We ran DFT-r2SCAN on the Σ3 (22-1)/(001)[1-10] asymmetric tilt grain boundary in fcc Cu (remark: not checked against measurements) and found that its work of separation of the interface is 2.88 J m⁻². When the Σ3 (110) twist grain boundary in bcc Mo is calculated with DFT-r2SCAN (remark: not checked against measurements), the work of separation of the interface is 5.40 J m⁻². When the Σ9 (771)/(-5-57)[1-10] asymmetric tilt grain boundary in diamond-cubic Si is calculated with DFT-r2SCAN (remark: not checked against measurements; a lower structure may exist; may depend on the cell's size), the work of separation of the interface is 2.75 J m⁻². We ran RPBE on 15.6 O atoms per nm² between two hcp Ru(10-10) crystals (written bottom/top, parallel close-packed rows) (remark: the same calculation in r2SCAN missed its lab check; an idealized interface) and found that its work of separation for the easiest cleavage plane is 0.67 J m⁻². We ran DFT-PBEsol on the Σ11 (554)/(-1-18)[1-10] asymmetric tilt grain boundary in bcc W (remark: not checked against measurements) and found that its work of separation of the interface is 5.47 J m⁻².